DFT results

As2 La1 Mg1 Ni2(10-10) surface (P-3m1), 10.7 Å film | WC | N(E) within ~0.2 eV of E_F 0.588 states/eV per atom
Ag1 Cu1 Li2 O4 Sr2 (C2) | SevenNet-0 (machine-learned potential) | bulk modulus B 58 GPa
MgZn2S3 (Cmc21), neutral O interstitial, 48-atom cell | r2SCAN | calculated maximum gap around the Fermi energy 3.182 eV | calculated ε(lowest unoccupied) − ε(highest occupied) 3.182 eV
Al5 As1 N1 P3(010) surface (Imm2), 3.8 Å film | PBEsol | surface energy per unit area 0.78 J/m²
HgS (mercuric sulfide) (Pnma) | PET-OMat-S+D3(BJ) (machine-learned potential) | formation energy from the elements -0.20 eV per atom; vs measured: HgS (P3121): formation enthalpy -58.2 kJ/mol (298 K, red form)
Cd2STe (Cm), neutral Cd vacancy (site 2 of 4), 32-atom cell | DD-RSH-CAM (remark: doubtful: the moment doesn't fit the electron count, so bands are partly filled on this k-mesh) | calculated maximum gap around the Fermi energy 0.831 eV | calculated ε(lowest unoccupied) − ε(highest occupied) 0.000 eV | total spin magnetic moment of the cell 1 Bohr magnetons | largest single-site spin moment (m_max) 0.191 Bohr magnetons
Fr1 Sc1 Se2(11-20) surface (P63/mmc), 10.0 Å film | HSE06 | calculated band gap 2.38 eV
ordered K1.75Na0.25O (Imm2) | HSE06 | formation energy from the elements -0.97 eV per atom
Hf2 Se6 Ti1 (P-31m) | PET-OMAD-S (machine-learned potential) (remark: doubtful: it includes the strain energy of another functional's geometry) | formation energy from the elements -1.24 eV per atom
L21 ScNi2Ga(110) surface, 6.3 Å film | r2SCAN | nearest-neighbor distance averaged over all atoms 2.491 Å | slab thickness between the outermost nuclei 4.514 Å | closest atom–atom distance 2.407 Å
TaCuZn2 (Cmmm) | PBEsol | bulk modulus B 156 GPa
Cu3 Se2 Tl1 (C2/m) | HSE06 | calculated minimum direct energy gap 1.119 eV